RPBE predicts that Ta substituting for Cu at the Σ5 (310)[001] symmetric tilt grain boundary in fcc Cu (one Ta atom per 0.20 nm² of boundary, pulled along its normal at 0 K with the lateral lattice held, 40-site bicrystal 3.6 Å across at its narrowest with boundaries 12 Å apart, strain counted from the clean bicrystal's length, tension positive) (remark: not fully relaxed) has a normal stress under 23.25% tensile strain of 11.3 GPa and a normal stress under 24% tensile strain of 11.6 GPa.